First-principles data

r²SCAN+U shifted to the HSE06 gap gives Ni₂CrV₃P₆O₂₄ (P1) a refractive index n for 589 nm light polarised at 17° to the c axis of 1.54, a refractive index n at 44° from [100] (λ = 589 nm) of 1.72 and a n(589 nm) at 45° from the b axis of 1.79.

DFT-HSE06 gives the gallium telluride Ga₄Te₃ (Pnnm) a computed band gap of 0.60 eV.

DFT-r2SCAN predicts that Hf₆BP₂ (P6̄2m) has a plasma energy ħω_p of 2.68 eV, a v_F,rms of 4.57 ×10⁵ m/s, a ρ_0λ product of 32.5 ×10⁻¹⁶ Ω m², a minimum unscreened plasma frequency of 1.49 eV, a maximum Drude plasma frequency of 4.14 eV and a figure of merit ρλ along the optimal transport axis of 14.1 ×10⁻¹⁶ Ω m².

DFT-r2SCAN predicts that the lanthanum cobalt silicide LaCoSi₃ (I4mm) has a density of states at the Fermi level of 0.37 per eV per atom.

r²SCAN+U predicts that the strontium vanadium oxide SrV₁₀O₁₅ (Cmce) has an average electron effective mass of 11.00 m₀.

r²SCAN+rVV10 shifted to the HSE06 gap predicts that CsLi2NbS4 (I-42m) has a refractive index for 589 nm light polarised normal to the c axis of 2.32 and a refractive index at 589 nm for light polarized along c of 2.39.

r²SCAN+rVV10 gives Fr8Sb2Te (Immm) a Sb 5s orbital occupancy per atom of 1.8, a mean energy of the filled antimony 5s states measured from the valence band edge of -7.11 eV, a Sb 5p orbital occupancy per atom of 4.7, a mean energy of the filled antimony 5p states measured from the valence band edge of -0.37 eV, a Te 5s orbital occupancy per atom of 1.9 and a mean energy of the filled tellurium 5s states measured from the valence band edge of -10.45 eV.

DFT-r2SCAN predicts that Ti4Cr2Zn3C3 (C2/c) has a ⟨q_Bader⟩(Ti) of 1.51 e, a ⟨q_Bader⟩(Cr) of 0.86 e, a ⟨q_Bader⟩(Zn) of -0.72 e and a ⟨q_Bader⟩(C) of -1.87 e.